First-principles data

Ce$_7$TcBr$_{12}$ (space group R-3, no. 148) | r2SCAN+U | mean net atomic charge of Ce from Bader analysis: 1.58 e | mean net atomic charge of Tc from Bader analysis: -2.15 e | mean net atomic charge of Br from Bader analysis: -0.74 e
K$_3$LiMn$_2$Cl$_9$ (space group P-3m1, no. 164) | r2SCAN+U | mean net atomic charge of K from Bader analysis: 0.89 e | mean net atomic charge of Li from Bader analysis: 0.91 e | mean net atomic charge of Mn from Bader analysis: 1.54 e | mean net atomic charge of Cl from Bader analysis: -0.74 e
C$_{16}$H$_{20}$Cl$_2$CuN$_8$O$_6$ (space group P-1, no. 2) | r2SCAN+rVV10 | mean net atomic charge of Cu from Bader analysis: 1.12 e | mean net atomic charge of C from Bader analysis: 0.85 e | mean net atomic charge of O from Bader analysis: -1.21 e | mean net atomic charge of N from Bader analysis: -1.28 e | mean net atomic charge of H from Bader analysis: 0.20 e | mean net atomic charge of Cl from Bader analysis: -0.65 e
KSb(CO3)2 (space group C2/c) | r²SCAN | mean net atomic charge of K from Bader analysis: 0.90 e | mean net atomic charge of Sb from Bader analysis: 2.07 e | mean net atomic charge of C from Bader analysis: 2.32 e | mean net atomic charge of O from Bader analysis: -1.27 e
La$_4$IrGe$_3$ (space group Pmm2, no. 25) | r²SCAN | mean net atomic charge of La from Bader analysis: 1.31 e | mean net atomic charge of Ir from Bader analysis: -1.70 e | mean net atomic charge of Ge from Bader analysis: -1.18 e
PdZnInGa (space group I4mm, no. 107) | r²SCAN | mean net atomic charge of Pd from Bader analysis: -0.62 e | mean net atomic charge of Zn from Bader analysis: 0.21 e | mean net atomic charge of In from Bader analysis: 0.06 e | mean net atomic charge of Ga from Bader analysis: 0.35 e
rock-salt GdTe | r2SCAN+rVV10 | mean net atomic charge of Gd from Bader analysis: 1.50 e | mean net atomic charge of Te from Bader analysis: -1.50 e
RbSrTiBr$_6$ (space group Cc, no. 9) | r2SCAN+U+rVV10 | mean net atomic charge of Rb from Bader analysis: 0.86 e | mean net atomic charge of Sr from Bader analysis: 1.62 e | mean net atomic charge of Ti from Bader analysis: 1.81 e | mean net atomic charge of Br from Bader analysis: -0.71 e
Y$_3$AlS (space group Pnma, no. 62) | r2SCAN+rVV10 | mean net atomic charge of Y from Bader analysis: 1.34 e | mean net atomic charge of Al from Bader analysis: -2.18 e | mean net atomic charge of S from Bader analysis: -1.80 e
TlAg2TcCl8 (space group P-1) | r2SCAN+rVV10 | mean net atomic charge of Tl from Bader analysis: 1.02 e | mean net atomic charge of Ag from Bader analysis: 0.64 e | mean net atomic charge of Tc from Bader analysis: 1.69 e | mean net atomic charge of Cl from Bader analysis: -0.50 e
La(SeO$_3$)F (space group P2$_1$/c, no. 14) | r²SCAN | mean net atomic charge of La from Bader analysis: 2.34 e | mean net atomic charge of Se from Bader analysis: 2.05 e | mean net atomic charge of O from Bader analysis: -1.20 e | mean net atomic charge of F from Bader analysis: -0.80 e
Sc$_{10}$Sb$_3$Te$_3$ (space group P-62m, no. 189) | r²SCAN | mean net atomic charge of Sc from Bader analysis: 1.22 e | mean net atomic charge of Sb from Bader analysis: -2.19 e | mean net atomic charge of Te from Bader analysis: -1.88 e
V$_4$Fe$_4$Ir$_5$ (space group I4/m, no. 87) | r²SCAN | mean net atomic charge of V from Bader analysis: 1.16 e | mean net atomic charge of Fe from Bader analysis: 0.15 e | mean net atomic charge of Ir from Bader analysis: -1.05 e
ordered Ba$_{0.375}$Sr$_{0.625}$MoO$_3$ (space group P222, no. 16) | r2SCAN+U | mean net atomic charge of Ba from Bader analysis: 1.57 e | mean net atomic charge of Sr from Bader analysis: 1.64 e | mean net atomic charge of Mo from Bader analysis: 2.33 e | mean net atomic charge of O from Bader analysis: -1.32 e
Ca$_6$Sb$_3$O$_2$ (space group I4/mmm, no. 139) | r2SCAN+rVV10 | mean net atomic charge of Ca from Bader analysis: 1.43 e | mean net atomic charge of Sb from Bader analysis: -1.85 e | mean net atomic charge of O from Bader analysis: -1.52 e
Nd$_3$Zn$_{11}$ (space group Immm, no. 71) | r²SCAN | mean net atomic charge of Nd from Bader analysis: 1.41 e | mean net atomic charge of Zn from Bader analysis: -0.38 e